| Crystal | Case | Theory | Remark | ⁶⁷Zn quadrupolar coupling constant C_Q [MHz] |
|---|---|---|---|---|
| a-InGaZnO₄ obtained at a quenching rate of 270 K ps⁻¹ | Zn atom (bonded to 4 O at 1.88 to 2.04 Å), defect-free, melt-quenched sample 8 | LAK on r²SCAN geometries | such values missed their lab check; a learned potential made the glass | -16.4 |